DFT results

At the r2SCAN+U level, Rb4Pu3O10 (P21/c) shows a number of electrons in occupied 4p states per Rb atom of 5.9, a normalized first moment of the occupied Rb 4p projected density of states about the VBM of -10.43 eV, a number of electrons in occupied 6d states per Pu atom of 1.6, a normalized first moment of the occupied Pu 6d projected density of states about the VBM of -4.10 eV, a number of electrons in occupied 5f states per Pu atom of 4.8 and a normalized first moment of the occupied Pu 5f projected density of states about the VBM of -2.44 eV.
At the r2SCAN meta-GGA level, ScZr2Ni4Ge2Si2 (Immm) shows a number of electrons in occupied 3d states per Sc atom of 2.0, a Sc 3d-band center vs. EF (occupied states) of -2.17 eV, a number of electrons in occupied 4d states per Zr atom of 3.1, a Zr 4d-band center vs. EF (occupied states) of -2.87 eV, a number of electrons in occupied 3d states per Ni atom of 8.9 and a Ni 3d-band center vs. EF (occupied states) of -2.36 eV.
At the r2SCAN meta-GGA level, CaCoNiAs2 (I-4m2) shows a number of electrons in occupied 4p states per As atom of 4.0 and an As 4p-band center vs. EF (occupied states) of -4.49 eV.
At the r2SCAN+rVV10 level, C6H9O9P3 (P-1) shows a number of electrons in occupied 2p states per O atom of 5.0 and a normalized first moment of the occupied O 2p projected density of states about the VBM of -3.31 eV.
At the r2SCAN meta-GGA level, tetragonal Ag2MgSc2 (P4/mbm) shows a number of electrons in occupied 3d states per Sc atom of 1.9, a Sc 3d-band center vs. EF (occupied states) of -1.52 eV, a number of electrons in occupied 4d states per Ag atom of 9.7 and an Ag 4d-band center vs. EF (occupied states) of -5.51 eV.
At the r2SCAN meta-GGA level, Ba2RhPdGa6 (R-3m) shows a number of electrons in occupied 5p states per Ba atom of 5.9, a Ba 5p-band center vs. EF (occupied states) of -13.88 eV, a number of electrons in occupied 4d states per Rh atom of 8.4, a Rh 4d-band center vs. EF (occupied states) of -2.88 eV, a number of electrons in occupied 4d states per Pd atom of 9.3 and a Pd 4d-band center vs. EF (occupied states) of -3.51 eV.
At the r2SCAN meta-GGA level, Sr2Au3Ga4Sb (P-4m2) shows a number of electrons in occupied 5s states per Sb atom of 1.6, a Sb 5s-band center vs. EF (occupied states) of -9.63 eV, a number of electrons in occupied 5p states per Sb atom of 3.4 and a Sb 5p-band center vs. EF (occupied states) of -3.97 eV.
At the r2SCAN meta-GGA level, hexagonal Zn2Rh3Zr3 (P63/mcm) shows a number of electrons in occupied 4d states per Zr atom of 3.0, a Zr 4d-band center vs. EF (occupied states) of -2.37 eV, a number of electrons in occupied 4d states per Rh atom of 8.5, a Rh 4d-band center vs. EF (occupied states) of -2.88 eV, a number of electrons in occupied 3d states per Zn atom of 10 and a Zn 3d-band center vs. EF (occupied states) of -7.24 eV.
According to r2SCAN meta-GGA, trigonal Pd12Ba2As7 (P-3) has a number of electrons in occupied 4p states per As atom of 3.7 and an As 4p-band center vs. EF (occupied states) of -4.03 eV.
At the r2SCAN+U level, trigonal PuNpKBr6 (P-31c) shows a number of electrons in occupied 3p states per K atom of 6.0, a normalized first moment of the occupied K 3p projected density of states about the VBM of -15.54 eV, a number of electrons in occupied 6d states per Np atom of 1.6, a number of electrons in occupied 5f states per Np atom of 4.2, a normalized first moment of the occupied Np 5f projected density of states about the VBM of -2.43 eV and a number of electrons in occupied 6d states per Pu atom of 1.3.
At the r2SCAN meta-GGA level, orthorhombic Al4CuPdBa2 (Amm2) shows a number of electrons in occupied 3p states per Al atom of 2.6 and an Al 3p-band center vs. EF (occupied states) of -2.55 eV.
According to r2SCAN meta-GGA, La2NiPdSi4 (Amm2) has a number of electrons in occupied 5d states per La atom of 2.3, a La 5d-band center vs. EF (occupied states) of -2.68 eV, a number of electrons in occupied 4f states per La atom of 0.2, a La 4f-band center vs. EF (occupied states) of -1.89 eV, a number of electrons in occupied 3d states per Ni atom of 8.8 and a Ni 3d-band center vs. EF (occupied states) of -2.35 eV.